First-principles data

Q: What does optB88-vdW give for substitutional vanadium on the In site in A15 Nb$_{3}$In (dopant: V, 12.5%)?
A: The D(E) averaged from about 0.4 eV below to about 0.4 eV above E$_{F}$ is 1.195 states/eV per atom.